According to G0W0 from r2SCAN, Mg2SbN [Cmcm] has a G0W0 quasiparticle lifetime of electrons 2 eV above the Fermi level of 6.6 fs, a hot-electron inelastic mean free path at 2 eV calculated with G0W0 of 5.0 nm, a hot-electron inelastic mean free path at 5 eV calculated with G0W0 of 1.4 nm, a hot-hole lifetime at 2 eV (G0W0) of 7.9 fs and an inelastic scattering length of holes at 2 eV in the G0W0 approximation of 3.1 nm.

According to HSE06 hybrid DFT, orthorhombic HfSnO4 (hafnium tin oxide) [Cmmm] (temperature: 300) has a HSE06 BTE lattice thermal conductivity κL in the best-conducting direction at 300 K of 47.73 W/(m K), a mean phonon thermal conductivity κph at 300 K for isotopically pure material (Boltzmann transport, HSE06) of 34.33 W/(m K), a fraction of the scattering of heat-carrying phonons arising from four-phonon (4ph) processes in an HSE06 Boltzmann transport calculation at 300 K of 3.4 %, a phonon mean free path at 50% cumulative lattice thermal conductivity at 300 K (BTE, HSE06) of 77.6 nm, a κL along a at 300 K (HSE06, BTE) of 25.38 W/(m K) and a κph,b (300 K, HSE06 BTE) of 27.98 W/(m K).

At the HSE06+D3 level, Ag2CdSiTe4 [Pc] shows an E_f of -0.18 eV atom⁻¹.

According to r2SCAN meta-GGA, orthorhombic Cu3NiPd2O6 (copper nickel palladium oxide) [Pmna] has a lowest energy among non-FM spin configurations, referenced to FM of -43 meV per magnetic atom.

According to a learned potential, on a structure that the potential relaxed and DFT didn't, Tl2ReTcS4 [Cm] has a MLIP-relaxed volume (no DFT relaxation) of 23.94 Å3/atom, an energy of formation ΔEf from a machine-learned interatomic potential at the geometry optimized with that potential rather than DFT of -0.467 eV atom⁻¹ and a machine-learned force field energy above the hull of competing phases (MLFF-optimised geometry, not optimised by DFT) of 62 meV/atom.

According to r2SCAN+rVV10, SrThP2 [R-3m] has a calculated minimum vertical gap between the valence and conduction bands of 0.92 eV.

According to HSE06+D3, rhombohedral AlSeBr [R3m] has a net magnetic moment μ of 0.00 μB/atom.

At the r2SCAN meta-GGA level, the monoclinic Sc2W4Si3C3 (100) surface [C2/m] shows a surface formation energy of 1.86 J/m^2.

At the r2SCAN meta-GGA level, CdZn3Mn4S8 [P-4] shows a shear modulus μ of 23 GPa and an elastic modulus (E) of 61 GPa.

At the r2SCAN+rVV10 level, a (130)-oriented surface of orthorhombic RaPrCuS3 (radium praseodymium copper sulfide) [Cmcm] shows a surface formation energy of 0.59 J/m^2.

According to r2SCAN+U, tetragonal ZnMn3O4 (zinc manganese oxide) [I-42m] has a bulk modulus K of 126 GPa.

According to HSE06 hybrid DFT, Ti3Fe4SiTe2 [P3m1] has a calculated band gap of 1.70 eV.

At the Boltzmann equation in PET-MAD, on a structure that the potential relaxed and DFT didn't level, Cs5Mg2Bi3 [Cmcm] (temperature: 300) shows a mean phonon thermal conductivity κph at 300 K from the Peierls-Boltzmann equation with a learned interatomic potential of 0.37 W/(m K), a highest principal lattice thermal conductivity at 300 K from the Peierls–Boltzmann equation with a machine-learned force field of 0.55 W/(m K), a MLIP-BTE phonon thermal conductivity at 300 K, minimised over all directions of 0.28 W/(m K), a ratio of maximum to minimum directional lattice thermal conductivity at 300 K from the Boltzmann transport equation with a machine learning interatomic potential of 2.00, an isotropic average of κl at 300 K in the absence of isotopic disorder (MLFF-based Boltzmann transport calculation) of 0.38 W/(m K) and a phonon ⟨Γ/ω⟩ at 300 K (MLIP, BTE) of 3.78 %.

At the r2SCAN+U level, monoclinic Na2CuZrO4 (sodium copper zirconium oxide) [C2/m] shows an E_f of -2.31 eV atom⁻¹.

According to r2SCAN meta-GGA, tetragonal Ba2CuTe4 (barium copper telluride) [P-4m2] has an atomic volume of 33.0 Å3/atom.

According to r2SCAN meta-GGA, a (0001)-oriented surface of rhombohedral W3C (tungsten carbide) [R-3c] has a surface formation energy of 3.15 J/m^2.

According to DFT (PBEsol), orthorhombic ordered Fe7Ga0.5Al0.5 [Cmmm] has an average transport spin polarization P (phonon scattering only) of 51 %, a largest phonon-limited transport spin polarisation along any direction of 63 %, a magnitude of the mean phonon-limited current spin polarization of 51 % and a ρel-ph (T = 300 K, lowest-resistivity direction) of 24.06 uOhm cm.

According to r2SCAN meta-GGA, orthorhombic AgPtRhO4 (silver platinum rhodium oxide) [Imma] has a ρ of 8.89 g/cc, a formation energy with respect to competing phases of 41 meV/atom and an atomization energy per atom of 4.27 eV atom⁻¹.

At the r2SCAN meta-GGA level, trigonal La8Ac3TlPo12 [P-3m1] shows a bulk modulus K of 47 GPa.

At the r2SCAN meta-GGA level, hexagonal Tl2NbS2 (thallium niobium sulfide) [P63/mmc] shows a spectral width of the transparent region above the lowest plasmon frequency of 0.00 eV, a width of the spectral range with hyperbolic behavior of 0.37 eV, a metric chroma (C*) of 8, a lightness in CIE L*a*b* colour space of 67, a CIE a* of 7 and a CIE 1976 colour parameter b* of -4.

At the Boltzmann equation in PET-OMat, on a structure that the potential relaxed and DFT didn't level, Zn2AlHf2N5 [R3m] (temperature: 300, grain: 20) shows a mean phonon thermal conductivity κph at 300 K from the Peierls-Boltzmann equation with a learned interatomic potential of 11.07 W/(m K), a highest principal lattice thermal conductivity at 300 K from the Peierls–Boltzmann equation with a machine-learned force field of 14.09 W/(m K), a MLIP-BTE phonon thermal conductivity at 300 K, minimised over all directions of 5.02 W/(m K), a ratio of maximum to minimum directional lattice thermal conductivity at 300 K from the Boltzmann transport equation with a machine learning interatomic potential of 2.81, an isotropic average of κl at 300 K in the absence of isotopic disorder (MLFF-based Boltzmann transport calculation) of 11.20 W/(m K) and a phonon ⟨Γ/ω⟩ at 300 K (MLIP, BTE) of 2.73 %.

According to phonons at Γ and the response to a field (r2SCAN+rVV10), monoclinic GeSiTe3 [C2] (temperature: 600, bands: hse06, carriers: electrons, doping: 19) has a static dielectric constant used in AMSET of 10.5 and an effective POP energy of 18 meV.

At the r2SCAN meta-GGA level, cubic intermetallic LiCd3 [Pm-3m] shows a net magnetic moment μ of 0.00 μB/atom.

At the r2SCAN+rVV10 level, the (0001) surface of ScSbTe3 [R3m] shows a surface formation energy of 0.25 J/m^2.

At the r2SCAN+rVV10 level, chalcopyrite MgGeP2 shows an atomic volume of 21.9 Å3/atom.

According to r2SCAN+rVV10, tetragonal LaTiN2 (lanthanum titanium nitride) [P4/nmm] has an atomic volume of 14.2 Å3/atom.

At the r2SCAN meta-GGA level, orthorhombic GeSeS [I212121] shows a calculated band gap of 2.25 eV.

According to r2SCAN meta-GGA, cubic Ta3Zn2InC (tantalum zinc indium carbide) [Fd-3m] has a net magnetic moment μ of 0.00 μB/atom.

At the r2SCAN meta-GGA level, hexagonal In4Ga3Al3O12N2 [P-6m2] shows a shear modulus μ of 93 GPa and an elastic modulus (E) of 243 GPa.

According to r2SCAN meta-GGA, Na2InGaGe4 [Cc] has a shear modulus μ of 34 GPa and an elastic modulus (E) of 84 GPa.

According to r2SCAN meta-GGA, hexagonal ordered BaSn1.5Ge1.5 [P-6m2] has a ρ of 5.91 g/cc, a formation energy with respect to competing phases of 110 meV/atom, an atomization energy per atom of 3.59 eV atom⁻¹ and a D(EF) of 0.31 per eV per atom.

At the r2SCAN meta-GGA level, monoclinic Ca16Zr6TiSn9N32 [C2/m] shows a shear modulus μ of 112 GPa and an elastic modulus (E) of 273 GPa.